Simulation summary

## potassium molybdenum oxide K6Mo2O9 (Fm-3m)
r2SCANh results
computed minimum direct band gap: 2.95 eV
density ρ: 2.73 g cm⁻³
formation energy ΔE_cp relative to the most competing phases: 46 meV atom⁻¹